Simulation summary

Fe-Co-Ni compound Fe14CoNi (I4/mmm), +2% biaxial strain in the (001) plane | WC | calculated band gap: 0.00 eV